Computed values

[HSE] cubic boron nitride, H interstitial defect, charge 0, spin 1/2, about C3v symmetry, nucleus: B with 4 N at 1.56 to 1.58 Å, 2.59 Å from the atom with the most spin, mean of 6 alike (remark: in a test radical the isotropic part was over 25% off the all-electron value): smallest-magnitude principal value of the ¹¹B hyperfine tensor = 2.79 MHz, ¹¹B principal hyperfine component A_2 (intermediate in magnitude) = 3.54 MHz, ¹¹B principal hyperfine component A_zz (largest in magnitude) = 6.00 MHz, core-polarization contribution to the ¹¹B isotropic hyperfine coupling constant = -0.63 MHz
[r²SCAN] tetragonal tungsten silicide (WSi2) (I4/mmm, no. 139), substitutional B on the Si site at a stacking fault on the (110) plane, R = 1/4[1-11]: QTAIM charge of B in the site adjacent to the fault plane = -0.54 e, distance between boron and its closest atom, for B on the site nearest the fault plane = 2.393 Å, net atomic charge of B from Bader analysis, far from the fault = -0.55 e, shortest bond length of B in the bulk-like region away from the fault = 2.376 Å, defect relaxation volume away from the fault, in the bulk-like region = -5.0 Å³
[binary-encounter-Bethe (BEB) theory on Hartree-Fock orbitals with an ωB97M-V threshold] gaseous Zn(OMe), name: methoxozinc (remark: not checked against measurements): k_ion (Maxwellian electrons, k_BT = 2 eV) = 3e-16 m³/s, k_ion (Maxwellian electrons, k_BT = 3 eV) = 2e-15 m³/s, k_ion (Maxwellian electrons, k_BT = 5 eV) = 1.1e-14 m³/s, k_ion (Maxwellian electrons, k_BT = 10 eV) = 5.2e-14 m³/s
[transition-state theory on r2SCAN+rVV10] α-cristobalite SiO2(101) surface with a single-silanol density of 4.9 nm⁻², aniline adsorbed, 1.63 nm² supercell (remark: not checked against measurements): Arrhenius E_des for intact molecular desorption at 250 °C = 0.74 eV, log₁₀ of the Arrhenius prefactor for desorption of the intact molecule, in s⁻¹, at 250 °C = 17.4, log10 of the molecular desorption rate constant in s⁻¹ at 150 °C = 8.6, log10 of the molecular desorption rate constant in s⁻¹ at 250 °C = 10.3, log10 of the molecular desorption rate constant in s⁻¹ at 350 °C = 11.4, log10 of the molecular desorption rate constant in s⁻¹ at 450 °C = 12.2